DFT results

[GGA-PBEsol] wurtzite AlN with Li on 12.5% of the cation sites and Si on 25% of the cation sites, stress-free, one quasi-random Al30Si12Li6N48 cell (remark: the same calculation in r2SCAN+rVV10 missed its lab check): kt2 (electromechanical coupling) = 8.7 %
[r²SCAN] regular Si–O bond near the interface between amorphous SiO2 and amorphous HfO2 on top of it, 1.3 Å into the amorphous SiO2 from interface 1, total charge 0, reaction: Si-O + a free H atom → Si• + H-O (remark: one path at one site in one model; the bonds that change differ from those named; an end point may not be fully relaxed; not checked against measurements): energy of the initial state relative to the neutral site alone and a free H atom = -0.04 eV